Computed values

Task: estimate the RPBE result for self-diffusion of Ir along the fcc Ir Σ9[1-10](114) STGB (remark: the same calculation in r2SCAN missed its lab check).
Answer: V_Ir migration barrier along [1-10] 0.96 eV, V_Ir migration barrier along [22-1] 1.76 eV, self-interstitial migration barrier along [1-10] (Ir) 0.50 eV and self-interstitial migration barrier along [22-1] (Ir) 2.90 eV